Computed values

Compound & System & Functional & Remark & Transition-state level on the energy profile, with the gas-phase reactant as zero [eV] & TS energy shift, covered minus clean surface, gas-referenced [eV] \\
\hline
reaction Ru(cymene)(chd)* → Ru(cymene)* + chd* on Ru(10-15) precovered with 11.8 H per nm² & 1.69 nm² cell, chd: 1,3-cyclohexadiene, cymene: p-cymene & RPBE//rev-vdW-DF2 & the barrier may be far too high, as the path may not begin at the reactant's lowest pose & 0.66 & 2.48 \\